According to a collision-limit estimate on r2SCAN-D4//PBE0-D3(BJ), the gas-phase reaction BiI2 → BiI + I (remark: not checked against measurements; spin-orbit coupling is treated only roughly) has a log10 of the upper-bound first-order rate constant (s⁻¹) in the high-pressure limit at 200 °C of -2.7, a log10 of the upper-bound first-order rate constant (s⁻¹) in the high-pressure limit at 300 °C of 0.4 and a log10 of the upper-bound first-order rate constant (s⁻¹) in the high-pressure limit at 400 °C of 2.6. At the ωB97M(2)//PBE0-D3(BJ) level, the gas-phase reaction GaMe2(O2CH) → GaHMe2 + CO2 (remark: not checked against measurements) shows a one-step enthalpy of the transition state relative to the reactants at 298 K of 154.7 kJ mol⁻¹. According to r2SCAN+rVV10, the etch step *Al + *OH + HCl(g) + H2O(g) → *Al-Cl + H2O(g) + H2O(g) (HCl turning OH into H2O, with H2O as the proton's relay) on OH-covered amorphous Al2O3 (7.2 nm⁻²) (in-plane supercell area: 1.11 nm2) (remark: not checked against measurements; a barrierless path may exist; a higher saddle may lie on the way; one patch of a glass that a learned potential made; other bonds change too; the saddle covers only a later part of the step; the saddle may be that of another motion; the surface is metastable, as it has a lower form) has a ΔE‡ from an intermediate of 0.18 eV, a saddle-point energy relative to the separated reactants of -1.46 eV and an overall activation energy with desorption included, taken as the largest climb from any state to a later one of 1.27 eV. At the rev-vdW-DF2 level, an ordered monolayer of the phosphonic acid C12H24F3O3P (R-PO(OH)2 → RPO3H* + ½ H2, R = 12,12,12-trifluorododecyl) on bare W(110) substrate (remark: this kind of calculation missed its lab check) shows a surface coverage that minimizes the energy per molecule (out of 3.54, 4.04 and 4.72) of 4.72 molecules/nm². According to RPBE//r2SCAN+rVV10, the reaction MoF6 → MoF5* + F* (dissociative adsorption) on adsorbate-free Ru(0001) (1.01 nm² simulation cell) (remark: not checked against measurements) has an E_ads before reaction (negative = bound) of 0.22 eV, a reaction energy relative to the separated reactants of -0.24 eV and an energy of the product at the best site found, relative to the separated reactants of -0.46 eV. At the PBEsol + Landauer transport level, interstitial F at the Σ3 (112)[1-10] symmetric tilt grain boundary in fluorite CoSi2 (0.96 solute atoms per nm²) (remark: the same calculation in r2SCAN missed its lab check on pure metals' clean boundaries; may not be converged) shows a RA_doped − RA_clean of 0.090 fΩ m², an AR of 1.70 fΩ m², a 1 − T̄ (T̄ = mean electron transmission probability) of 58.1 % and a Landauer conductance per unit area of 0.3422 ×10¹⁵ S/m². At the HSE06-D3(BJ)//r2SCAN+rVV10 level, the reaction O-H* + RuO4 → O-RuO3(OH)* at a full inhibitor layer of 1,2,4-triazole (bound by triazole + OH* → C2H2N3* + H2O; 3.4 per nm²), less one molecule per cell, on amorphous SiO2 with 4.1×10¹⁴ OH/cm² (1.45 nm² periodic slab model) (remark: not checked against measurements; its electronic state is in doubt; one patch of a glass that a learned potential made; the slab has a lower form) shows a reaction energy from the separated reactants to the adsorbed products of 0.85 eV. According to HISS, near-interfacial V_O defect with one N atom added, a-Al2O3 on a-InGaZnO4 (6.4 Å from interface 1 on the amorphous InGaZnO4 side) (remark: one site in one model; shallow levels aren't counted; the passivant doesn't stay bonded at the defect; includes a wider rearrangement of the stack) has a preferred charge state for a Fermi level at the valence band top of amorphous InGaZnO4 of 4 e and an equilibrium charge state at EF = EC in a-InGaZnO4 of -1 e.